DFT results

crystal, case, theory, remark, (0/-2) level relative to the valence band maximum [eV]
interstitial O in amorphous InGaZnO4 of low density (4.75 g/cm³), "at a site where it rests at charge 0 as a peroxide ion, with O bonded to Ga at 1.94 Å, Zn at 2.21 Å, and O bonded to Ga at 2.05 Å, In at 2.21 Å", HSE06, "a learned potential made the glass; not checked against measurements, and a related check on crystals missed; one site in one model; includes a lasting rearrangement of the glass", 1.39